Simulation summary

ordered InP0.8Sb0.2 (space group Imm2, No. 44), -3.6% biaxial strain in the (100) plane; MACE-MPA-0 (machine-learned potential) (remark: without LO-TO splitting); highest zone-center phonon frequency: 344 cm-1
Pt3CaSr2Si6 (space group C2/m, No. 12); DFT-PBEsol (remark: without LO-TO splitting); highest zone-center phonon frequency: 366 cm-1
NaIrTe2 (space group P63/mmc), +0.75% biaxial strain in the (0001) plane; PET-OMat-S (machine-learned potential) (remark: without LO-TO splitting); highest zone-center phonon frequency: 171 cm-1
AuSr2As (space group R-3m, No. 166); MACE-MPA-0 (machine-learned potential) (remark: without LO-TO splitting); highest zone-center phonon frequency: 137 cm-1